{"formula": "La2Ag3Cu2 intermetallic", "sg": "C2/m", "xc": "r²SCAN", "N(E) within ~0.4 eV of E_F [states/eV per atom]": 0.593}
{"formula": "Fr5AuBr4 (francium gold bromide)", "sg": "I4/mmm", "xc": "PBEsol", "Debye characteristic temperature from elastic data [K]": 88.05}
{"formula": "K2MnI6", "sg": "Fm-3m", "xc": "r²SCAN", "crystal density [g/cm^3]": 4.194, "mean nearest-neighbour (NN) spacing [Å]": 2.997, "unit-cell parameter a [Å]": 11.23, "mean I NN distance [Å]": 2.719}
{"formula": "NiCuSb2 (nickel copper antimonide)", "sg": "P-3m1", "case": "(11-20) face, 4.0 Å film", "xc": "PBEsol", "N(E) within ~0.2 eV of E_F [states/eV per atom]": 0.473}
{"formula": "CoRhAs2 (cobalt rhodium arsenide)", "sg": "P21/m", "case": "(010) face, 5.3 Å film", "xc": "r2SCAN+rVV10", "remark": "doubtful: it includes the strain energy of another functional's geometry", "surface energy [J m⁻²]": 1.56}
{"formula": "Sc2Hf2Co3 intermetallic", "sg": "R-3m", "case": "Zr substitutional on Sc, 1 in 8", "xc": "r²SCAN", "unit-cell parameter a [Å]": 4.406, "unit cell dimension c [Å]": 21.12, "doped-site bond distance d_avg, averaged over the 7 nearest neighbours [Å]": 2.674, "relative change in volume per atom [%]": 0.440}
{"formula": "Au2Ag3 intermetallic", "sg": "C2/m", "case": "(001) face, 4.5 Å film", "xc": "vdW-DF-cx", "N(E) within ~0.2 eV of E_F [states/eV per atom]": 0.229}
{"formula": "Na2LiCoH6 (sodium lithium cobalt hydride)", "sg": "P-3m1", "case": "(11-20) face, 7.5 Å film", "xc": "r²SCAN", "ionization potential (IP) [eV]": 4.54}